First-principles data

Crystal; Symmetry; Theory; Result
Ni2BaSb2; P21/m; r2SCAN; DOS at EF with SOC 0.66 per eV per atom
Zn4KAsP2; R-3m; r2SCAN; "E_above_hull 10 meV atom⁻¹; energy of cohesion 2.45 eV/atom; volumetric mass density 4.41 g/cm³"
MnMgTe2; R3m; r2SCAN+rVV10; "shear modulus 12.4 GPa; Young's modulus 33.8 GPa; ν 0.36; volumetric mass density 4.31 g/cm³; bulk modulus B 40.6 GPa; universal anisotropy index (5G_V/GR + KV/KR − 6) 0.90"
MnBi2Cs2S5; Pnma; r2SCAN+rVV10; "Mn–S nearest-neighbor distance 2.41 Å; Bi–S nearest-neighbor distance 2.63 Å; Cs–S nearest-neighbor distance 3.41 Å"